DFT results

| crystal | case | functional | remark | ground-state QTAIM charge of W [e] | Bader charge of W with the core hole (hole charge included) [e] |
|---|---|---|---|---|---|
| clean W(110) | surface W atom (bonded to H and 10 W, and to 2 C of the adsorbate; 0.1 Å above the adsorbate-free surface's top heavy atom) beside reacted ZnEt2 (split into C2H5Zn (on W) and C2H5 (on W)), surface coverage 0.88 nm⁻² | r²SCAN on r²SCAN+rVV10 geometries | other products may be lower | 0.26 | -0.32 |